[HSE06 on r2SCAN+rVV10 geometries] monoclinic (P21/c) ZrO2 with La on 6.25% of the cation sites, Si on 3.12% of the cation sites and compensating vacancies on 1.56% of the O sites, stress-free, one quasi-random Zr29La2SiO63 cell (remark: not checked against measurements; the monoclinic phase is strongly distorted): energy relative to the polar orthorhombic Pca2_1 phase = -47.2 meV per formula unit
[HSE06 on r2SCAN+rVV10 geometries] monoclinic (P21/c) Hf0.5Zr0.5O2 with La on 6.25% of the cation sites and Ta on 6.25% of the cation sites, stress-free, one quasi-random Hf14Zr14La2Ta2O64 cell (remark: not checked against measurements): energy relative to the polar orthorhombic Pca2_1 phase = -46.3 meV per formula unit
[r2SCAN meta-GGA] non-polar orthorhombic HfO₂ (space group Pbcn) co-doped with 6.25 cat.% Gd and 6.25 cat.% Nb, no applied stress, one SQS realization with cell contents Hf₂₈Gd₂Nb₂O₆₄ (remark: not checked against measurements): energy relative to the polar orthorhombic Pca2_1 phase = 19.0 meV per formula unit
[HSE06 on r2SCAN+rVV10 geometries] tetragonal (P42/nmc) ZrO2 with Cd on 6.25% of the cation sites and compensating vacancies on 3.12% of the O sites, stress-free, one quasi-random Zr30Cd2O62 cell (remark: the same calculation in r2SCAN+rVV10 missed its lab check): energy relative to the polar orthorhombic Pca2_1 phase = -6.1 meV per formula unit
[r2SCAN+rVV10] monoclinic (P21/c) ZrO2 with Y on 6.25% of the cation sites, Ti on 3.12% of the cation sites and compensating vacancies on 1.56% of the O sites, stress-free, one quasi-random Zr29Y2TiO63 cell (remark: not checked against measurements): energy relative to the polar orthorhombic Pca2_1 phase = -32.0 meV per formula unit
[r2SCAN+rVV10] HfO₂:Al (tetragonal P42/nmc, 6.25 cat.% Al, compensating V_O at 1.56% of O sites, dopants sequentially filling adjacent cation planes ⊥ polar-phase c axis), variable-cell relaxation to zero stress, Hf₃₀Al₂O₆₃ supercell (remark: this method missed its lab check; the tetragonal cell is distorted, and is tetragonal only on average): energy relative to the polar orthorhombic Pca2_1 phase = 19.3 meV per formula unit
[HSE06 on r2SCAN+rVV10 geometries] antipolar orthorhombic (Pbca) ZrO2 with Al on 3.12% of the cation sites, Y on 3.12% of the cation sites and compensating vacancies on 1.56% of the O sites, stress-free, one quasi-random Zr30AlYO63 cell (remark: not checked against measurements): energy relative to the polar orthorhombic Pca2_1 phase = -2.0 meV per formula unit
[HSE06 on r2SCAN+rVV10 geometries] orthorhombic antipolar ZrO₂ (space group No. 61, Pbca) containing nickel on 9.38% of its cation sites and charge-balancing oxygen vacancies on 4.69% of its O sites, no applied stress, one SQS realization with cell contents Zr₂₉Ni₃O₆₁ (remark: not checked against measurements): energy relative to the polar orthorhombic Pca2_1 phase = -12.0 meV per formula unit
[r2SCAN meta-GGA] Pbca ZrO₂ with 6.25% Y cation-site substitution, 1.56% compensating O-site vacancies and 1.56% uncompensated O-site vacancies, no applied stress, one SQS realization with cell contents Zr₃₀Y₂O₆₂ (remark: not checked against measurements): energy relative to the polar orthorhombic Pca2_1 phase = -4.7 meV per formula unit
[HSE06 on r2SCAN+rVV10 geometries] Pbcn HfO₂ with Si on 3.12% of the cation sublattice and 1.56% of the O sublattice vacant, uncompensated, no applied stress, one SQS realization with cell contents Hf₃₁SiO₆₃ (remark: not checked against measurements): energy relative to the polar orthorhombic Pca2_1 phase = 9.2 meV per formula unit
[r2SCAN+rVV10] 6.25 cat.% Sn-doped tetragonal Hf₀.₅Zr₀.₅O₂ (P42/nmc) with 1.56% uncompensated O vacancies per O site, no applied stress, one SQS realization with cell contents Hf₁₅Zr₁₅Sn₂O₆₃ (remark: this method missed its lab check): energy relative to the polar orthorhombic Pca2_1 phase = 38.0 meV per formula unit
[HSE06 on r2SCAN+rVV10 geometries] antipolar Pbca Hf₀.₅Zr₀.₅O₂ co-doped with 12.5% La and 6.25% Si on the cation sublattice and charge-compensated by 3.12% vacancies on the O sublattice, no applied stress, one SQS realization with cell contents Hf₁₃Zr₁₃La₄Si₂O₆₂ (remark: not checked against measurements): energy relative to the polar orthorhombic Pca2_1 phase = 6.3 meV per formula unit
[DFT-LDA] monoclinic (P21/c) ZrO2 with Cr on 6.25% of the cation sites and compensating vacancies on 1.56% of the O sites, stress-free, one quasi-random Zr30Cr2O63 cell (remark: not checked against measurements): energy relative to the polar orthorhombic Pca2_1 phase = -36.1 meV per formula unit
[DFT (PBEsol)] (Al, Nb) co-doped monoclinic Hf₀.₅Zr₀.₅O₂ (P21/c) with 12.5% Al and 12.5% Nb on the cation sites, no applied stress, one SQS realization with cell contents Hf₁₂Zr₁₂Al₄Nb₄O₆₄ (remark: not checked against measurements): energy relative to the polar orthorhombic Pca2_1 phase = -60.3 meV per formula unit
[DFT (PBEsol)] Pbca ZrO₂ with 12.5% V on the cation sublattice and 3.12% of the cation sites left vacant for charge compensation, no applied stress, one SQS realization with cell contents Zr₂₇V₄O₆₄ (remark: not checked against measurements): energy relative to the polar orthorhombic Pca2_1 phase = 37.8 meV per formula unit
[r2SCAN+rVV10] P42/nmc-phase Hf₀.₅Zr₀.₅O₂ whose cation sites are 6.25% Co and whose O sites are 3.12% vacant, the vacancies compensating the dopant, no applied stress, one SQS realization with cell contents Hf₁₅Zr₁₅Co₂O₆₂ (remark: this method missed its lab check): energy relative to the polar orthorhombic Pca2_1 phase = 3.5 meV per formula unit
[DFT (PBEsol)] tetragonal (P42/nmc) Hf0.5Zr0.5O2 with La on 12.5% of the cation sites and compensating vacancies on 3.12% of the O sites, stress-free, one quasi-random Hf14Zr14La4O62 cell (remark: the same calculation in r2SCAN+rVV10 missed its lab check; the tetragonal cell is distorted, and is tetragonal only on average): energy relative to the polar orthorhombic Pca2_1 phase = -30.2 meV per formula unit
[HSE06 on r2SCAN+rVV10 geometries] (In, Ta) co-doped monoclinic HfO₂ (P21/c) with 6.25% In and 6.25% Ta on the cation sites, no applied stress, one SQS realization with cell contents Hf₂₈In₂Ta₂O₆₄ (remark: not checked against measurements): energy relative to the polar orthorhombic Pca2_1 phase = -62.5 meV per formula unit
[r2SCAN meta-GGA] m-HfO₂ (space group P21/c) with substitutional V at 12.5% of cation sites and N at 6.25% of anion sites, no applied stress, one SQS realization with cell contents Hf₂₈V₄O₆₀N₄ (remark: not checked against measurements): energy relative to the polar orthorhombic Pca2_1 phase = -38.5 meV per formula unit
[HSE06 on r2SCAN+rVV10 geometries] non-polar orthorhombic (Pbcn) Hf0.75Zr0.25O2 with uncompensated vacancies on 3.12% of the O sites, stress-free, one quasi-random Hf24Zr8O62 cell (remark: not checked against measurements): energy relative to the polar orthorhombic Pca2_1 phase = 45.0 meV per formula unit
[DFT-LDA] tetragonal (P42/nmc) ZrO2 with Te on 12.5% of the cation sites, stress-free, one quasi-random Zr28Te4O64 cell (remark: the same calculation in r2SCAN+rVV10 missed its lab check): energy relative to the polar orthorhombic Pca2_1 phase = 44.1 meV per formula unit
[r2SCAN meta-GGA] monoclinic (P21/c) Hf0.5Zr0.5O2 with Be on 6.25% of the cation sites and compensating vacancies on 3.12% of the O sites, stress-free, one quasi-random Hf15Zr15Be2O62 cell (remark: not checked against measurements): energy relative to the polar orthorhombic Pca2_1 phase = -50.6 meV per formula unit
[r2SCAN meta-GGA] antipolar Pbca-HfO₂ with 12.5% of the host cations replaced by gadolinium and 12.5% by tantalum, no applied stress, one SQS realization with cell contents Hf₂₄Gd₄Ta₄O₆₄ (remark: not checked against measurements): energy relative to the polar orthorhombic Pca2_1 phase = -10.3 meV per formula unit
[DFT (PBEsol)] monoclinic P21/c Hf₀.₅Zr₀.₅O₂ with 12.5% cation-site Sc doping and 3.12% of O sites vacant for charge compensation, no applied stress, one SQS realization with cell contents Hf₁₄Zr₁₄Sc₄O₆₂ (remark: not checked against measurements): energy relative to the polar orthorhombic Pca2_1 phase = -48.6 meV per formula unit